Calculated properties

HfZrO4 in Pc, W on Hf's site next to a vacancy of Hf, polar orthorhombic phase, Hf and Zr in alternate (001) planes, charge -1, spin 1/2, about C1 symmetry, nucleus: Zr with 7 O at 2.03 to 2.30 Å, 4.17 Å from the atom with the most spin / DD-PBE0 on HSE06 geometries (remark: this charge is never the stable one; the isotropic part lacks core polarization) / b(⁹¹Zr) (axial hf coupling, A∥ = a + 2b): -2.98 MHz
atomic nitrogen on bare m-ZrO2(001), adsorbate loading of 0.93 per nm² / RPBE-D3//r²SCAN+rVV10 (remark: not checked against measurements; distant slab atoms move, so it may depend on the cell's size; the surface is metastable, as it has a lower form; a bond of the surface opens) / binding energy to the surface (negative if bound): -2.32 eV / E_ad referenced to 0.5 N2: 2.74 eV
6-layer stack of WS2 in AbA CaC AbA CaC AbA BcB stacking, site order: bottom to top, uppercase = anion / rev-vdW-DF2 with spin-orbit coupling (remark: not checked against measurements) / site-averaged electrostatic potential difference φ_2 − φ_1 (layers indexed bottom to top): 67.9 mV / site-averaged electrostatic potential difference φ_3 − φ_2 (layers indexed bottom to top): -59.1 mV / site-averaged electrostatic potential difference φ_4 − φ_3 (layers indexed bottom to top): 59.2 mV / site-averaged electrostatic potential difference φ_5 − φ_4 (layers indexed bottom to top): -60.2 mV / site-averaged electrostatic potential difference φ_6 − φ_5 (layers indexed bottom to top): -68.5 mV
Ti(OH)3-OTi(OH)3 + HF2⁻ + NH4⁺ reaction (aqueous, Ti-O cleavage, TiO2 cluster model), 3 extra explicit H2O, [preassociated etchant] = 1 M, via initial coordination of the entering group to the metal / r²SCAN-D4/SMD//B3LYP-D4 (remark: this method missed its lab check; B3LYP-D4 and ωB97M-V disagree, so the saddle may be misplaced; the metal has fewer neighbors than in many solids, so may react far more easily than its film; the metal may hold too few waters; ωB97M-V's barriers on metals are below measured ones; forms with a further bridge, which can be much lower, were left out) / log₁₀(k_TST/s⁻¹) per bond (25 °C, [preassociated etchant] = 1 M): 3.8
clean (0001) surface of ruthenium, band of the symmetric Ru-C stretch of CH3 bonded to three Ru (one mode per cell) at the reacting site after the step InMe3 → InMe2* + Me*, 1.0 nm² supercell / DFT-PBEsol (remark: the product may have lower forms) / average length of the bonds undergoing the stretching vibration: 2.238 Å
amorphous oxide of In and Zn in the atomic ratio 1:1, O atom (bonded to 3 In and 1 Zn; 3.28 Å from the defect) at interstitial H (charge -1; as a hydroxyl; nearest metals Zn at 2.5 Å, Zn at 2.7 Å, In at 2.8 Å, In at 2.8 Å and In at 3.0 Å) / DFT-r2SCAN (remark: not checked against measurements; a learned potential made the glass; it may ionize in a larger cell; metals trap two of the electrons, and in HSE06 such forms are almost never as stable as charge +1; without the cell's charged background, about 0.2 eV higher per unit of positive charge; with the core hole its sign may differ) / O 1s binding energy shift without final-state effects, relative to the O average in the defect-free film: -0.40 eV / initial-state O 1s core-level binding energy shift relative to the same atom in the defect-free structure: -0.03 eV
CdSe in No. 186, hexagonal wurtzite, shear plane (0001), shear direction [1-100], cell otherwise free to deform / DFT-r2SCAN / strain normal to the shear plane at 1.4% shear strain: 0.0 % / strain normal to the shear plane at 3.5% shear strain: 0.0 % / strain normal to the shear plane at 7% shear strain: 0.0 % / strain normal to the shear plane at 10.5% shear strain: 0.0 % / strain normal to the shear plane at 14% shear strain: 0.0 % / strain normal to the shear plane at 17.5% shear strain: -0.2 %
bixbyite In2O3 in No. 206, pair made of F substituting for O and C substituting for O, charge +1, C1 symmetry, atom: the defect's C, with 1 O and 3 In as neighbours / DFT-r2SCAN / highest single-atom vibrational wavenumber with all other atoms frozen: 672 cm-1 / Einstein-oscillator wavenumber ν̃_E for one atom vibrating along its second-stiffest axis in an otherwise rigid lattice: 563 cm-1 / Einstein-oscillator wavenumber ν̃_E for one atom vibrating along its axis of smallest force constant in an otherwise rigid lattice: 483 cm-1
the reaction SiFI2* → SiFI* + I* on Co/Si-terminated CoSi2(110) / harmonic transition-state theory on r²SCAN+rVV10//rev-vdW-DF2 (remark: the same calculation in rev-vdW-DF2 missed its lab check on barriers) / log10 k_fwd (s⁻¹) at 200 °C: 12.2 / log10 k_fwd (s⁻¹) at 300 °C: 12.3 / log10 k_fwd (s⁻¹) at 400 °C: 12.3 / base-10 logarithm of the per-site reverse rate constant in s⁻¹ at 300 °C and unit coverages: 9.3
amorphous WSi2 with one added Sn atom, initially placed in the largest voids and relaxed, averaged over sites / DFT-r2SCAN (remark: this method missed its lab check; a learned potential made the glass; a lower path may be missing; single hops understate the barrier to diffusion) / lowest single-hop migration barrier: 1.07 eV / solution energy at the saddle point of the lowest-barrier hop, relative to bulk Sn: 2.31 eV
TaC in No. 225, freestanding [100]-oriented nanowire, 1.01 nm in diameter,, longitudinal transport at 300 K, one 32-atom Ta16C16 unit per period / PBEsol + non-self-consistent spin-orbit coupling on rescaled r²SCAN geometries (remark: not checked against measurements) / ballistic conductance G_b: 9.83 G₀ / ballistic conductance normalised to cross-sectional area: 0.965 ×10¹⁵ S/m² / Sharvin conductance per unit area relative to the bulk value: 1.02 / conductivity relative to bulk at the same constant relaxation time: 0.664
AlN, pair made of S substituting for N and Hf substituting for Al, lowest-energy configuration for each charge state / DFT-HSE06 (remark: the pair may not be bound; not checked against measurements) / ΔE_f (q = +2, E_F = E_VBM) at a hydrostatic volume change ΔV/V_0 = -1.5%: 411 meV / ΔE_f (q = +2, E_F = E_VBM) at a hydrostatic volume change ΔV/V_0 = +1.5%: -398 meV / change in defect formation energy at -2% biaxial strain in the (001) plane for charge state +2, with the Fermi level at the VBM: 731 meV / change in defect formation energy at +2% biaxial strain in the (001) plane for charge state +2, with the Fermi level at the VBM: -658 meV / change in defect formation energy at -1% strain under uniaxial stress along [100] for charge state +2, most favorable orientation, Fermi level at the VBM: 113 meV / change in defect formation energy at +1% strain under uniaxial stress along [100] for charge state +2, most favorable orientation, Fermi level at the VBM: -120 meV